Simulation summary

Task: estimate the r2SCAN+U result for Bi3Cr3O11 in Pn-3, No. 201.
Answer: enthalpy of formation -1.70 eV per atom